H* on Al-terminated RuAl(100) with CH<sub>3</sub>* preadsorbed at a coverage of 5.6 nm⁻², slab area 1.07 × 10⁻¹⁴ cm² per cell / rev-vdW-DF2 / net Bader charge on the adsorbate: -0.38 e / work function change on adsorption: -0.04 eV / highest harmonic wavenumber of the adsorbate: 1776 cm-1
non-crystalline Ga-Zn oxide of metal composition Ga:Zn = 1:1, Zn atom (bonded to 4 O and 1 H; to 4 O without the defect; 1.86 Å from the defect) at interstitial H (charge -1; as H on metal; nearest metals Zn at 1.6 Å, Zn at 1.9 Å, Ga at 2.2 Å, Ga at 3.0 Å and Ga at 3.1 Å) / r2SCAN (remark: such values missed their lab check; a learned potential made the glass; usually not the lowest form at this charge) / quadrupole coupling C_Q of ⁶⁷Zn: 15.6 MHz / field-gradient asymmetry η: 0.71
amorphous MoO3 with 4.1 OH per nm² (a model of molybdenum's native oxide), reaction O-H* + Ru(tmm)(CO)3 → O-Ru(CO)3(tmm·H)* (Ru(tmm)(CO)3 = tricarbonyl(trimethylenemethane)ruthenium) at a full inhibitor layer of (dimethylamino)trimethylsilane (bound by SiMe3(NMe2) + H* → SiC3H9* + C2H7N; 2.7 per nm²), less one molecule per cell,, 1.46 nm² cell / r2SCAN+rVV10 (remark: not checked against measurements; from a constrained structure, not a true saddle; one patch of a glass that a learned potential made) / transition-state energy (relative to the separated reactants): -0.11 eV / shift of the transition-state energy by the inhibitor (inhibited less uninhibited surface, each at its best site): -0.16 eV
amorphous InGaZnO<sub>4</sub> quenched at 3 K/ps, O atom (bonded to 1 In, 1 Ga and 2 Zn; to 1 In and 3 Zn without the defect; 2.73 Å from the defect) at interstitial H (charge -1; as H on metal; nearest metals Zn at 1.6 Å, Zn at 1.8 Å, Ga at 3.0 Å, Zn at 3.4 Å and Zn at 3.4 Å) / HSE06 on r2SCAN geometries (remark: such values missed their lab check; a learned potential made the glass; usually not the lowest form at this charge; includes a lasting rearrangement of the glass; the sign means little, as η is near 1) / quadrupole coupling C_Q of ¹⁷O: -2.38 MHz